Computed values

transition-state theory on r2SCAN+rVV10 run on bare Ru(0001) slab, reaction Ru(EtCp)2 → C14H17Ru* + H* (by C-H scission; Ru(EtCp)2 = bis(ethylcyclopentadienyl)ruthenium) at a full inhibitor layer of (diethylamino)trimethylsilane (bound by SiMe3(NEt2) → SiC7H18N* + ½ H2; 1.9 per nm²), less one molecule per cell,, 10 Pa gas pressure, 1.57 nm² cell (remark: not checked against measurements; an unconfirmed saddle; the inhibitors move aside, over an unknown barrier; with estimated vibrations) finished: Arrhenius activation energy of the surface reaction starting from the adsorbed state at 250 °C = 0.81 eV, log10(A / s⁻¹) for the reaction from the adsorbed state at 250 °C = 13.1, log10 of the rate constant from the adsorbed state in s⁻¹ at 250 °C = 5.3, log10(k_rev/s⁻¹) at 250 °C = 6.0, log10 of the reactive sticking probability at 250 °C = 0.0
transition-state theory on rev-vdW-DF2//r2SCAN+rVV10 run on clean amorphous HfO2, reaction Ru(dmbd)(CO)3 → RuC9H10O3* (in which its C bonds to the surface's O; Ru(dmbd)(CO)3 = tricarbonyl(2,3-dimethylbutadiene)ruthenium), 10 Pa gas pressure, 1.19 nm² cell (remark: this method missed its lab check on sticking probabilities; one patch of a glass that a learned potential made) finished: Arrhenius activation energy of the surface reaction starting from the adsorbed state at 250 °C = 0.55 eV, log10 of the rate constant from the adsorbed state in s⁻¹ at 250 °C = 6.4, log10(k_rev/s⁻¹) at 250 °C = 6.9, log10 of the forward turnover frequency in s⁻¹ at 250 °C, neglecting the reverse reaction = 0.7
transition-state theory on r2SCAN+rVV10 run on bare W(110) slab, reaction SiH2(NEt2)2 → SiH(NEt2)2* + H* (SiH2(NEt2)2 = bis(diethylamino)silane) at a full inhibitor layer of aniline (bound by aniline → C6H6N* + ½ H2; 2.7 per nm²), 10 Pa gas pressure, 1.48 nm² cell (remark: not checked against measurements; from a constrained structure, not a true saddle; the top may be a constrained point on the way into the layer; with estimated vibrations) finished: Arrhenius activation energy of the surface reaction starting from the adsorbed state at 250 °C = 0.53 eV, log10(A / s⁻¹) for the reaction from the adsorbed state at 250 °C = 12.2, log10 of the rate constant from the adsorbed state in s⁻¹ at 250 °C = 7.2, log10(k_rev/s⁻¹) at 250 °C = 8.6, log10 of the reactive sticking probability at 250 °C = -4.4
transition-state theory on r2SCAN+rVV10 run on bare TiN(100), reaction [C6H6N]* + TiBr4 → Br* + [C6H6N]TiBr3 at a full inhibitor layer of aniline (bound by aniline → C6H6N* + ½ H2; 4.5 per nm²), 1.78 nm² cell, gas at 10 Pa (remark: not checked against measurements; with estimated vibrations) finished: Arrhenius activation energy of the surface reaction starting from the adsorbed state at 400 °C = 1.91 eV, log10(A / s⁻¹) for the reaction from the adsorbed state at 400 °C = 12.0, log10 of the rate constant from the adsorbed state in s⁻¹ at 400 °C = -2.2, log10 of the reactive sticking probability at 400 °C = -16.6
transition-state theory on ωB97M-V//r2SCAN+rVV10 run on a-SiO2 (4.1 Si-CH3/nm²), reaction Hf(NEtMe)4 → Hf(NEtMe)3* + NEtMe* (opening one of the surface's Si-O bonds; Hf(NEtMe)4 = tetrakis(ethylmethylamido)hafnium), 10 Pa gas pressure, 1.45 nm² cell (remark: r2SCAN+rVV10 missed its lab check on sticking probabilities; a lower path may exist; may include the release of crowding strain; one patch of a glass that a learned potential made; the saddle covers only part of the step; the slab may have a lower form) finished: Arrhenius activation energy of the surface reaction starting from the adsorbed state at 250 °C = 1.55 eV, log10 of the rate constant from the adsorbed state in s⁻¹ at 250 °C = -7.8, log10(k_rev/s⁻¹) at 250 °C = -3.0, log10 of the reactive sticking probability at 250 °C = -18.6
transition-state theory on rev-vdW-DF2//r2SCAN+rVV10 run on Si0.5Ge0.5(100) with OH on each dimer's Si and H on its Ge, on alternate sides of the row, reaction O-H* + MoCl5 → O-MoCl4* + HCl, 10 Pa gas pressure, 1.22 nm² cell (remark: this method missed its lab check on sticking probabilities; one random arrangement of the alloy) finished: Arrhenius activation energy of the surface reaction starting from the adsorbed state at 250 °C = 0.53 eV, log10 of the rate constant from the adsorbed state in s⁻¹ at 250 °C = 7.2, log10(k_rev/s⁻¹) at 250 °C = 9.7, log10 of the reactive sticking probability at 250 °C = 0.0
transition-state theory on r2SCAN+rVV10 run on bare Cu(111), reaction HfCp(OMe)3 → Hf(C5H5)(OMe)2* + OMe* (HfCp(OMe)3 = (cyclopentadienyl)trimethoxohafnium) at a full inhibitor layer of butanethiol (bound by BuSH → C4H9S* + ½ H2; 6.1 per nm²), less one molecule per cell,, 1.48 nm² cell, gas at 10 Pa (remark: not checked against measurements; the inhibitors move aside, over an unknown barrier; with estimated vibrations) finished: Arrhenius activation energy of the surface reaction starting from the adsorbed state at 250 °C = 2.72 eV, log10(A / s⁻¹) for the reaction from the adsorbed state at 250 °C = 10.5, log10 of the rate constant from the adsorbed state in s⁻¹ at 250 °C = -15.7, log10 of the forward turnover frequency in s⁻¹ at 250 °C, neglecting the reverse reaction = -23.0
transition-state theory on optB88-vdW//r2SCAN+rVV10 run on GaN(0001) with 3/4 ML OH and 1/4 ML H2O on the top-layer Ga atoms, reaction O-H* + HfCl4 → O-HfCl3* + HCl, 10 Pa gas pressure, 1.05 nm² cell (remark: r2SCAN+rVV10 missed its lab check on sticking probabilities; a lower path may exist; includes a surface proton's move; other bonds change too; the polar slab has an unscreened field; the slab has a lower form) finished: Arrhenius activation energy of the surface reaction starting from the adsorbed state at 250 °C = 0.28 eV, log10 of the rate constant from the adsorbed state in s⁻¹ at 250 °C = 9.7
transition-state theory on optB88-vdW//r2SCAN+rVV10 run on a-Al2O3 with a surface OH coverage of 7.2 per nm², reaction MoCl5 → MoCl4* + Cl* at a full inhibitor layer of (dimethylamino)dimethyl(3,3,3-trifluoropropyl)silane (bound by SiMe2(C2H4CF3)(NMe2) + H* → SiC5H10F3* + C2H7N; 1.8 per nm²), 10 Pa gas pressure, 1.11 nm² cell (remark: not checked against measurements; an unconfirmed saddle; one patch of a glass that a learned potential made; other bonds change too; the slab has a lower form; with estimated vibrations) finished: Arrhenius activation energy of the surface reaction starting from the adsorbed state at 400 °C = 0.94 eV, log10 of the rate constant from the adsorbed state in s⁻¹ at 400 °C = 6.2, log10 of the forward turnover frequency in s⁻¹ at 400 °C, neglecting the reverse reaction = -2.9
transition-state theory on r2SCAN+rVV10 run on amorphous WO3 slab with a surface OH density of 4.1 per nm², modeling the native oxide on tungsten, reaction O-H* + HfCl4 → O-HfCl3* + HCl at a full inhibitor layer of trimethoxy(propyl)silane (bound by Si(nPr)(OMe)3 + H* → SiC5H13O2* + CH4O; 2.0 per nm²), less one molecule per cell,, 10 Pa gas pressure, 1.46 nm² cell (remark: not checked against measurements; an unconfirmed saddle; one patch of a glass that a learned potential made; with estimated vibrations) finished: Arrhenius activation energy of the surface reaction starting from the adsorbed state at 250 °C = 1.33 eV, log10(A / s⁻¹) for the reaction from the adsorbed state at 250 °C = 13.1, log10 of the rate constant from the adsorbed state in s⁻¹ at 250 °C = 0.3, log10 of the reactive sticking probability at 250 °C = -2.1
transition-state theory on r2SCAN+rVV10 run on clean RuO2(110), reaction HfCl4 → HfCl3* + Cl*, 10 Pa gas pressure, 1.18 nm² cell (remark: this method missed its lab check on sticking probabilities; r2SCAN+rVV10's magnetism here may be an artefact) finished: Arrhenius activation energy of the surface reaction starting from the adsorbed state at 250 °C = 0.14 eV, log10(A / s⁻¹) for the reaction from the adsorbed state at 250 °C = 12.6, log10 of the rate constant from the adsorbed state in s⁻¹ at 250 °C = 11.3, log10(k_rev/s⁻¹) at 250 °C = 1.5, log10 of the reactive sticking probability at 250 °C = 0.0
transition-state theory on r2SCAN+rVV10 run on bare Ir(111) slab, reaction Hf(NMe2)4 → C8H23HfN4* + H* (by C-H scission; Hf(NMe2)4 = tetrakis(dimethylamido)hafnium) at a full inhibitor layer of (dimethylamino)trimethylsilane (bound by SiMe3(NMe2) → SiC5H14N* + ½ H2; 1.9 per nm²), less one molecule per cell,, 10 Pa gas pressure, 1.59 nm² cell (remark: not checked against measurements; with estimated vibrations) finished: Arrhenius activation energy of the surface reaction starting from the adsorbed state at 250 °C = 0.79 eV, log10(A / s⁻¹) for the reaction from the adsorbed state at 250 °C = 13.1, log10 of the rate constant from the adsorbed state in s⁻¹ at 250 °C = 5.5, log10(k_rev/s⁻¹) at 250 °C = 7.0, log10 of the reactive sticking probability at 250 °C = 0.0